Calculated properties

Compound & Symmetry & Functional & Remark & Formation energy [eV per atom] & experiment \\
\hline
MgCo3O4 & Pm & GGA-PBEsol & - & -1.14 & - \\
TaSe$_4$ & P4/mcc & GGA-PBEsol & - & -0.54 & - \\
ordered Cd$_{1.5}$Mg$_{0.5}$CuO$_3$ & P31m & LDA & - & -1.22 & - \\
ordered Zr$_{0.25}$Ti$_{0.75}$Si$_{0.75}$Ge$_{0.25}$ & Pm & LDA & - & -0.84 & - \\
ordered In$_{0.5}$Al$_{0.5}$Sn$_2$As & P$\bar{6}$m2 & GGA-PBEsol & - & 0.03 & - \\
Mo$_3$Hf$_2$N$_5$ & R$\bar{3}$m & LAK & doubtful: it includes the strain energy of another functional's geometry & -0.73 & - \\
Al$_6$WTi & C2/m & r²SCAN & - & -0.33 & - \\
AlHf$_6$SiC$_4$ & P$\bar{6}$m2 & AM05 & doubtful: it includes the strain energy of another functional's geometry & -0.88 & - \\
MoSTe & R3m & GGA-PBEsol & - & -0.58 & - \\
NiCu$_2$Ag$_3$Sb$_2$ & Amm2 & LDA & doubtful: it includes the strain energy of another functional's geometry & 0.11 & - \\
B3P2As & Imm2 & PET-OMat-S+D3(BJ) (machine-learned potential) & - & -0.31 & - \\
Ti$_3$SrBa$_2$O$_9$ & P$\bar{3}$m1 & GGA-PBE & - & -3.10 & - \\
Fe$_5$CuSe$_6$ & P$\bar{3}$m1 & SevenNet-l3i5 (machine-learned potential) & - & -0.13 & - \\
Al$_3$CuNiCo & Amm2 & SCAN & doubtful: it includes the strain energy of another functional's geometry & -0.59 & - \\
ordered Hf$_{0.5}$Zr$_{0.5}$MoN$_2$ & Pmm2 & r²SCAN & - & -1.20 & - \\
SnSiO$_3$ & R32 & r²SCAN & doubtful: it includes the strain energy of another functional's geometry & -1.78 & - \\
HfZrSiO6 & P3m1 & GGA-PBEsol & - & -2.93 & - \\
Zn$_2$MgO$_3$ & Cm & vdW-DF-C09 & - & -2.05 & - \\
Hf$_2$N$_2$S & P$\bar{3}$m1 & GGA-PBEsol & - & -1.82 & - \\
trizinc diphosphide & Pn$\bar{3}$m & MACE-MPA-0 (machine-learned potential) & - & -0.01 & Zn3P2 (P42/nmc): formation enthalpy -159.1 kJ/mol (298 K) \\
InCdScO$_4$ & Imma & LDA & doubtful: it includes the strain energy of another functional's geometry & -2.48 & - \\
LiF & Pm-3m & SevenNet-0 (machine-learned potential) & - & -2.65 & LiF (Fm-3m): formation enthalpy -616 kJ/mol, or -3.192 eV/atom (298 K) \\
Heusler InFeCo$_2$ & - & SevenNet-l3i5 (machine-learned potential) & - & 0.02 & - \\
In$_2$CdGeO$_6$ & P$\bar{6}$m2 & optB88-vdW & doubtful: it includes the strain energy of another functional's geometry & -1.47 & - \\